Computed values

Task: estimate the rev-vdW-DF2//r2SCAN+rVV10 result for pyridine adsorbed on methylated a-SiO2 (SiOCH model) with 2.8 Si-CH3 and 1.4 OH per nm² (slab cell with a surface area of 1.45 nm²) (remark: not checked against measurements; one patch of a glass that a learned potential made; the slab may have a lower form).
Answer: molecular ΔE_ads (negative for binding) -0.81 eV

Q: What does r2SCAN+rVV10 give for RuO4 adsorbed on a full inhibitor layer of acetic acid (bound by AcOH → C2H3O2* + ½ H2; 7.6 per nm²), less one molecule per cell, on clean Ru(0001) surface (slab cell with a surface area of 1.57 nm²) (remark: not checked against measurements)?
A: The molecular ΔE_ads (negative for binding) is -4.32 eV.

Task: estimate the rev-vdW-DF2//r2SCAN+rVV10 result for (cyclopentadienyl)tris(dimethylamido)hafnium adsorbed on a full inhibitor layer of CF3COOH (bound by CF3COOH → C2O2F3* + ½ H2; 6.1 per nm²) on clean Cu(111) surface (slab cell with a surface area of 1.48 nm²) (remark: not checked against measurements; the adsorbed precursor is ionized, so this holds only at about one per cell).
Answer: molecular ΔE_ads (negative for binding) -0.99 eV

Task: estimate the rev-vdW-DF2//r2SCAN+rVV10 result for benzotriazole adsorbed on bare W(110) (1.13 nm² cell) (remark: this method missed its lab check on desorption).
Answer: molecular ΔE_ads (negative for binding) -3.74 eV

Task: estimate the rev-vdW-DF2//r2SCAN+rVV10 result for 2,2,6,6-tetramethyl-3,5-heptanedione (enol) adsorbed on a-Si3N4 with 4.3 NH2/nm² and 4.3 NH/nm² (slab cell with a surface area of 2.33 nm²) (remark: not checked against measurements; one patch of a glass that a learned potential made; the slab has a lower form).
Answer: molecular ΔE_ads (negative for binding) -0.73 eV

Q: What does optB88-vdW//r2SCAN+rVV10 give for HfI4 adsorbed on a full inhibitor layer of acetic acid (bound by AcOH + OH* → C2H3O2* + H2O; 6.7 per nm²) on amorphous HfO2 with 6.7 OH per 100 Å² of surface (slab cell with a surface area of 1.19 nm²) (remark: not checked against measurements; one patch of a glass that a learned potential made)?
A: The molecular ΔE_ads (negative for binding) is -1.67 eV.

Task: estimate the HSE06-D3(BJ)//r2SCAN+rVV10 result for Hf(NO3)4 adsorbed on amorphous Al2O3 with 7.2 OH per 100 Å² of surface (slab cell with a surface area of 1.11 nm²) (remark: not checked against measurements; includes a surface proton's move; one patch of a glass that a learned potential made; the slab has a lower form).
Answer: molecular ΔE_ads (negative for binding) -2.30 eV

Task: estimate the rev-vdW-DF2//r2SCAN+rVV10 result for diethylzinc adsorbed on a full inhibitor layer of (dimethylamino)trimethylsilane (bound by SiMe3(NMe2) → SiC5H14N* + ½ H2; 2.0 per nm²), less one molecule per cell, on clean Mo(110) surface (slab cell with a surface area of 1.54 nm²) (remark: not checked against measurements).
Answer: molecular ΔE_ads (negative for binding) -1.72 eV

Task: estimate the optB88-vdW//r2SCAN+rVV10 result for bis(cyclopentadienyl)ruthenium adsorbed on TiN(111) terminated by a full O overlayer where the next N plane would sit, with one H per three O (slab cell with a surface area of 0.93 nm²) (remark: not checked against measurements).
Answer: molecular ΔE_ads (negative for binding) -1.02 eV